Simulation summary

crystal & symmetry & system & functional & remark & result & experiment \\
\hline
Co-Cu compound CoCu & P6$_3$/mmc & - & PBEsol & - & lowest optical phonon at the zone centre (negative if imaginary) 91.87 cm⁻¹ & - \\
Bi$_2$Se$_2$SnTe$_2$ & R3m & ultrathin sheet, layer count 1 & HSE06 & - & calculated band gap 0.49 eV & - \\
tin lead oxide (SnPb$_5$O$_8$) & P4$_2$2$_1$2 & - & PBEsol & - & density 8.442 g/cm³; mean distance to the nearest neighbour 2.137 Å; lattice constant a 8.790 Å; lattice constant c 6.531 Å; mean distance from Pb to its 3 nearest neighbours 2.237 Å; mean distance from Sn to its 3 nearest neighbours 2.083 Å & - \\
Li-Ag-Sn compound Li$_2$AgSn & F$\bar{4}$3m & (110) surface plane, 7.0-Å-thick slab & r2SCAN+rVV10 & - & density of states within about 0.2 eV of the Fermi level 0.429 states/eV per atom & - \\
ordered K$_{0.5}$Na$_{0.5}$SbO$_3$ & R3 & - & MACE-MPA-0 (machine-learned potential) & - & transverse speed of sound in a polycrystal 2.606 km/s; elastic Debye temperature 349.0 K & - \\
Mo2SSe2Te & P3m1 & P substituting for Se (site 1 of 2), 1 in 8 & PET-OMat-S (machine-learned potential) & doubtful: it includes the strain energy of another functional's geometry & substitution energy 1.07 eV & - \\
(110) ordered Mg$_{0.5}$Cd$_{0.5}$Te surface & I$\bar{4}$2d & 6.9-Å-thick slab & PBEsol & - & ionization energy 5.51 eV & - \\
(110) Nowotny–Juza lithium zinc nitride surface & - & 10.3-Å-thick slab & PBE & - & ionization energy 3.67 eV & - \\
titanium(IV) oxide(B) & - & (100) surface plane, 5.8-Å-thick slab & HSE06 & - & ionization energy 9.06 eV & TiO2 (anatase, I41/amd): ionisation energy = 7.3 eV (valence band maximum relative to vacuum) \\
(100) Al$_2$AsInP$_2$ surface & Imm2 & 8.0-Å-thick slab & PBEsol & - & ionization energy 5.44 eV & - \\
CuPt-ordered InGaSb2 & R3m & neutral Ga-on-Sb antisite (next to 1 Ga and 3 In), 28-atom cell & PBE & - & mean outward shift of the defect site's first shell of neighbours -0.159 Å; largest shift of a host atom 0.203 Å & - \\
C$_2$SiTi & R3m & neutral missing titanium atom (VTi), 28-atom host supercell & HSEsol & - & calculated widest gap near the Fermi level 0.512 eV; calculated gap between filled and empty levels 0.000 eV; net spin moment of the cell 2 μB; largest spin moment on one atom 0.385 μB & - \\
indium gallium phosphide (In$_2$GaP$_3$) & P3m1 & (11$\bar{2}$0) surface plane, 8.1-Å-thick slab & LDA & - & electron affinity 4.25 eV & - \\
(100) CeOPRu surface & P4/nmm & 6.0-Å-thick slab & PBE & - & spin polarisation near the Fermi level 67.90 %; largest spin moment on one atom 0.568 μB & - \\
Na-Pt-In-Pb compound NaPtInPb & F$\bar{4}$3m & (110) surface plane, 9.7-Å-thick slab & PBE & - & density of states within about 0.2 eV of the Fermi level 0.318 states/eV per atom & - \\
barium lead titanium oxide (BaPbTi$_2$O$_6$) & I4mm & - & PBEsol & - & lattice constant a 5.549 Å; lattice constant c 8.229 Å & - \\
titanium lead sulfide (TiPb$_2$S$_6$) & P$\bar{3}$m1 & indium incorporated on the lead sublattice (InPb), 1 out of 8 & LDA & doubtful & net spin moment of the cell 0.000 μB; largest spin moment on one atom 0.000 μB & - \\
Sb$_2$SeTe$_2$ & - & neutral antimony antisite on the selenium site (SbSe) in a sheet, 35-atom host supercell & PBEsol & doubtful: the moment doesn't fit the electron count, so bands are partly filled on this k-mesh & net spin moment of the cell 0.811 μB; largest spin moment on one atom 0.042 μB & - \\
GeBiSbTe4 & - & sheet & PBE & doubtful & electron affinity 4.47 eV & - \\
ordered CdS$_{0.8}$Se$_{0.2}$ & Cm & - & HSE03 & - & calculated widest gap near the Fermi level 1.769 eV; calculated gap between filled and empty levels 1.769 eV & - \\
(11$\bar{2}$0) N$_2$SiTi surface & R$\bar{3}$m & 6.9-Å-thick slab & LDA & - & calculated band gap 0.00 eV & - \\
ordered In$_{0.25}$Ga$_{0.75}$P & R3m & neutral hydrogen interstitial ($\mathrm{H_{i}}$), 32-atom host supercell & PBE & - & largest shift of a host atom 0.648 Å & - \\
InAl2PAs2 & Imm2 & (100) surface, 4.1 Å film & HSE06@PBE & - & ionization energy 5.97 eV & - \\
hafnium titanium carbide (Hf$_2$TiC$_3$) & P$\bar{3}$m1 & (10$\bar{1}$0) surface plane, 8.3-Å-thick slab & r2SCAN & - & density of states within about 0.2 eV of the Fermi level 0.485 states/eV per atom & - \\